First-principles data

ωB97M-V//ωB97X-D3(BJ) gives the gas-phase dissociative ionization e⁻ + MeOH → CH3 + OH⁺ + 2 e⁻ (parent molecule: methanol) a thermodynamic threshold energy at 0 K of 16.87 eV.
ωB97M-V//ωB97X-D3(BJ) predicts that gas-phase dissociative attachment (e + Ni(PF3)4 → PF3 + Ni(PF3)3⁻) (remark: not checked against measurements) has a thermodynamic threshold energy at 0 K of -0.17 eV.
r²SCAN-D4//ωB97X-D3(BJ) gives the gas-phase dissociative ionization e⁻ + CF2=CFCH=CH2 → C2F3 + C2H3⁺ + 2 e⁻ (parent molecule: 1,1,2-trifluoro-1,3-butadiene) a thermodynamic threshold energy at 0 K of 13.82 eV.
r²SCAN-D4//ωB97X-D3(BJ) predicts that gas-phase dissociative attachment (e + Zr(OH)4 → OH + Zr(OH)3⁻) (remark: not checked against measurements) has a thermodynamic threshold energy at 0 K of 5.06 eV.
r²SCAN-D4//ωB97X-D3(BJ) predicts that the gas-phase dissociative ionization e⁻ + GaMe2(dmp) → GaMe(dmp)⁺ + CH3 + 2 e⁻ (dmp: 3-dimethylaminopropyl) (remark: not checked against measurements) has a thermodynamic threshold energy at 0 K of 7.83 eV.
ωB97M-V//ωB97X-D3(BJ) gives the gas-phase ion-pair formation e⁻ + Al(OiPr) → Al⁺ + OiPr⁻ + e⁻ (remark: not checked against measurements) a thermodynamic threshold energy at 0 K of 9.08 eV.
ωB97M-V//ωB97X-D3(BJ) predicts that the gas-phase dissociative ionization e⁻ + WOF4(OMe2) → WOF4⁺ + Me2O + 2 e⁻ (remark: not checked against measurements) has a thermodynamic threshold energy at 0 K of 13.77 eV.
B2GP-PLYP-D3(BJ)//ωB97X-D3(BJ) gives dissociative electron ionisation of an isolated SiCl2(AsH3) molecule into SiCl2⁺, neutral AsH3 and 2 outgoing electrons (remark: not checked against measurements) a thermodynamic threshold energy at 0 K of 9.76 eV.
ωB97M-V//ωB97X-D3(BJ) gives the gas-phase dissociative ionization e⁻ + WClBr4 → WBr4 + Cl⁺ + 2 e⁻ (remark: not checked against measurements) a thermodynamic threshold energy at 0 K of 15.53 eV.
ωB97M-V//ωB97X-D3(BJ) gives the gas-phase dissociative electron attachment e⁻ + AlF3(OMe2) → AlF2(OMe2)⁻ (as loosely held pieces) + F (remark: not checked against measurements) a thermodynamic threshold energy at 0 K of 5.82 eV.
r²SCAN-D4//ωB97X-D3(BJ) predicts that the gas-phase dissociative electron attachment e⁻ + Ge(NHMe)4 → Ge(NHMe)3 + NHMe⁻ (remark: not checked against measurements) has a thermodynamic threshold energy at 0 K of 2.78 eV.
PBE0-D3(BJ)//ωB97X-D3(BJ) predicts that the gas-phase dissociative electron attachment e⁻ + TaOF → TaO⁻ + F (remark: not checked against measurements) has a thermodynamic threshold energy at 0 K of 4.99 eV.
ωB97M-V//ωB97X-D3(BJ) gives the reaction WF(OH)(g) + e⁻ → W(OH)⁺(g) + F(g) + 2e⁻ (remark: not checked against measurements; a ground state's spin is unsure) a thermodynamic threshold energy at 0 K of 13.90 eV.
ωB97M-V//ωB97X-D3(BJ) gives the formation of the SiFBr⁺/O⁻ ion pair in electron collisions with free SiOFBr molecules (remark: not checked against measurements) a thermodynamic threshold energy at 0 K of 13.69 eV.
ωB97M-V//ωB97X-D3(BJ) gives ion-pair production in the gas phase (e + WF(NH2) → WF⁺ + NH2⁻ + e) (remark: not checked against measurements; a ground state's spin is unsure) a thermodynamic threshold energy at 0 K of 11.94 eV.
B2GP-PLYP-D3(BJ)//ωB97X-D3(BJ) predicts that the gas-phase ion-pair formation e⁻ + Zn(OH)(acac) → Zn(acac)⁺ + OH⁻ + e⁻ (acac: acetylacetonato) (remark: not checked against measurements) has a thermodynamic threshold energy at 0 K of 9.25 eV.
r²SCAN-D4//ωB97X-D3(BJ) gives the Br-loss channel forming FeOBr⁻ in DEA to gaseous FeOBr2 (remark: not checked against measurements) a thermodynamic threshold energy at 0 K of -0.12 eV.
B2GP-PLYP-D3(BJ)//ωB97X-D3(BJ) gives the gas-phase dissociative ionization e⁻ + SeO2Br2 → SeOBr2 + O⁺ + 2 e⁻ (remark: not checked against measurements) a thermodynamic threshold energy at 0 K of 15.84 eV.
ωB97M-V//ωB97X-D3(BJ) gives the gas-phase ion-pair formation e⁻ + Ga(tBu)2 → Ga(tBu)⁺ + tBu⁻ + e⁻ (remark: not checked against measurements) a thermodynamic threshold energy at 0 K of 7.88 eV.
r²SCAN-D4//ωB97X-D3(BJ) gives the gas-phase ion-pair formation e⁻ + GaMe(iPr) → GaMe⁺ + iPr⁻ + e⁻ (remark: not checked against measurements) a thermodynamic threshold energy at 0 K of 9.16 eV.
r²SCAN-D4//ωB97X-D3(BJ) predicts that the gas-phase ion-pair formation e⁻ + Cu(CO)2 → Cu(CO)⁻ (as loosely held pieces) + CO⁺ + e⁻ (remark: not checked against measurements; a ground state's spin is unsure) has a thermodynamic threshold energy at 0 K of 14.99 eV.
B2GP-PLYP-D3(BJ)//ωB97X-D3(BJ) predicts that the gas-phase dissociative ionization e⁻ + AsH2(NHMe) → AsH2⁺ + NHMe + 2 e⁻ (remark: not checked against measurements) has a thermodynamic threshold energy at 0 K of 11.84 eV.
B2GP-PLYP-D3(BJ)//ωB97X-D3(BJ) predicts that the dissociation of an isolated Si(SiH3)Cl molecule into Si(SiH3) and Cl⁻ upon capture of a free electron (remark: not checked against measurements) has a thermodynamic threshold energy at 0 K of 0.75 eV.
ωB97M-V//ωB97X-D3(BJ) predicts that the gas-phase dissociative electron attachment e⁻ + FeCpCl(CO) → FeCp(CO)⁻ + Cl (remark: not checked against measurements; a ground state's spin is unsure; spin-contaminated) has a thermodynamic threshold energy at 0 K of 2.90 eV.
ωB97M-V//ωB97X-D3(BJ) gives the gas-phase dissociative ionization e⁻ + Ta(NtBu)Br → TaBr⁺ + NtBu + 2 e⁻ (remark: not checked against measurements; a ground state's spin is unsure; spin-contaminated) a thermodynamic threshold energy at 0 K of 13.34 eV.
ωB97M-V//ωB97X-D3(BJ) gives the gas-phase dissociative ionization e⁻ + HfI(NMe2)2 → Hf(NMe2)2 + I⁺ + 2 e⁻ (remark: not checked against measurements; includes a large, rough spin-orbit shift) a thermodynamic threshold energy at 0 K of 13.91 eV.
B2GP-PLYP-D3(BJ)//ωB97X-D3(BJ) predicts that the electron-induced loss of a singly charged fluorine cation from gas-phase GeH3F leaving neutral GeH3 and 2 free electrons (remark: not checked against measurements) has a thermodynamic threshold energy at 0 K of 22.73 eV.
r²SCAN-D4//ωB97X-D3(BJ) predicts that the gas-phase dissociative ionization e⁻ + GeCpMe3 → GeMe3 + Cp⁺ + 2 e⁻ (remark: not checked against measurements) has a thermodynamic threshold energy at 0 K of 10.76 eV.
B2GP-PLYP-D3(BJ)//ωB97X-D3(BJ) gives the gas-phase dissociative ionization e⁻ + MoO2Cl(NEt2) → MoOCl(NEt2) + O⁺ + 2 e⁻ (remark: not checked against measurements; a ground state's spin is unsure) a thermodynamic threshold energy at 0 K of 20.54 eV.
B2GP-PLYP-D3(BJ)//ωB97X-D3(BJ) gives formation of a rearranged SnI2⁺ ion via e⁻ + SnI3 → SnI2⁺ + I + 2e⁻ in the gas phase (remark: not checked against measurements) a thermodynamic threshold energy at 0 K of 9.68 eV.
CCSD(T)//ωB97X-D3(BJ) gives the SH⁺ + SbCl2 + 2e⁻ fragmentation channel of gas-phase SbCl2(SH) under electron impact (remark: not checked against measurements) a thermodynamic threshold energy at 0 K of 12.91 eV.
B2GP-PLYP-D3(BJ)//ωB97X-D3(BJ) gives the dissociation of an isolated CHF2 molecule into CF2 and H⁻ upon capture of a free electron (remark: not checked against measurements) a thermodynamic threshold energy at 0 K of 2.27 eV.